First-principles data

HgGeSe (No. 11) by r2SCAN+rVV10 → mean Hg Bader volume 26.4 Å3, mean Ge Bader volume 18.8 Å3, mean Se Bader volume 27.7 Å3
VO2F (vanadium dioxyfluoride) (No. 1) by r2SCAN → mean V Bader volume 6.4 Å3, mean O Bader volume 14.2 Å3, mean F Bader volume 13.3 Å3
Nb5ZnSb2 (No. 140) by r2SCAN → mean Nb Bader volume 16.6 Å3, mean Zn Bader volume 15.6 Å3, mean Sb Bader volume 23.5 Å3
Ca2MgAu7 (P-4m2) by r2SCAN → mean Ca Bader volume 13.9 Å3, mean Mg Bader volume 6.2 Å3, mean Au Bader volume 25.5 Å3
CsMgTiF6 (No. 74) by r2SCAN+U → mean Cs Bader volume 37.9 Å3, mean Mg Bader volume 4.4 Å3, mean Ti Bader volume 8.0 Å3, mean F Bader volume 15.2 Å3
Sr3PuRe2N8 (No. 164) by r2SCAN → mean Sr Bader volume 18.3 Å3, mean Pu Bader volume 16.0 Å3, mean Re Bader volume 12.6 Å3, mean N Bader volume 16.9 Å3
Sn6As2Te3S (No. 12) by r2SCAN+rVV10 → mean Sn Bader volume 23.6 Å3, mean As Bader volume 27.1 Å3, mean Te Bader volume 35.0 Å3, mean S Bader volume 26.5 Å3
TlSbP2S6 (P21) by r2SCAN+rVV10 → mean Tl Bader volume 29.2 Å3, mean Sb Bader volume 21.7 Å3, mean P Bader volume 10.9 Å3, mean S Bader volume 28.3 Å3
PdAuF5 (No. 2) by r2SCAN → mean Pd Bader volume 14.3 Å3, mean Au Bader volume 19.5 Å3, mean F Bader volume 14.1 Å3
Mn5Fe5Ga2 (C2/m) by r2SCAN → mean Mn Bader volume 12.3 Å3, mean Fe Bader volume 13.3 Å3, mean Ga Bader volume 14.3 Å3
NaPr2OsO6 (P21/c) by r2SCAN → mean Na Bader volume 7.1 Å3, mean Pr Bader volume 17.1 Å3, mean Os Bader volume 10.6 Å3, mean O Bader volume 13.4 Å3
LaGd3S6 (No. 11) by r2SCAN → mean La Bader volume 20.9 Å3, mean Gd Bader volume 16.8 Å3, mean S Bader volume 29.3 Å3
La2PdSi2 (C2/m) by r2SCAN → mean La Bader volume 23.3 Å3, mean Pd Bader volume 23.6 Å3, mean Si Bader volume 24.6 Å3
LaMg3Ga2 (No. 12) by r2SCAN → mean La Bader volume 26.1 Å3, mean Mg Bader volume 9.1 Å3, mean Ga Bader volume 42.1 Å3
VO2 (Pca21) by r2SCAN+U → mean V Bader volume 6.9 Å3, mean O Bader volume 11.2 Å3
MnRhPd14 (Amm2) by r2SCAN → mean Mn Bader volume 10.6 Å3, mean Rh Bader volume 15.4 Å3, mean Pd Bader volume 15.2 Å3
PaSc2Fe2 (Immm) by r2SCAN → mean Pa Bader volume 26.1 Å3, mean Sc Bader volume 12.1 Å3, mean Fe Bader volume 19.7 Å3
Na5Ni2(CO3)2(PO4)2 (No. 6) by r2SCAN+U → mean Na Bader volume 8.3 Å3, mean Ni Bader volume 8.8 Å3, mean C Bader volume 3.4 Å3, mean P Bader volume 2.8 Å3, mean O Bader volume 15.5 Å3
MnAu6Al2 (C2/m) by r2SCAN → mean Mn Bader volume 10.8 Å3, mean Au Bader volume 20.9 Å3, mean Al Bader volume 6.5 Å3
Na2PtCl6 (No. 14) by r2SCAN → mean Na Bader volume 9.8 Å3, mean Pt Bader volume 14.3 Å3, mean Cl Bader volume 29.4 Å3
DyCo2Ge2 (No. 139) by r2SCAN → mean Dy Bader volume 16.1 Å3, mean Co Bader volume 13.5 Å3, mean Ge Bader volume 17.6 Å3
AgZn3Al3 (No. 176) by r2SCAN → mean Ag Bader volume 19.3 Å3, mean Zn Bader volume 15.6 Å3, mean Al Bader volume 14.3 Å3
Sn3IrS8 (No. 12) by r2SCAN+rVV10 → mean Sn Bader volume 15.0 Å3, mean Ir Bader volume 15.4 Å3, mean S Bader volume 24.1 Å3
C5H10N3O4P (No. 2) by r2SCAN+rVV10 → mean C Bader volume 8.5 Å3, mean H Bader volume 4.0 Å3, mean P Bader volume 2.9 Å3, mean O Bader volume 17.4 Å3, mean N Bader volume 15.1 Å3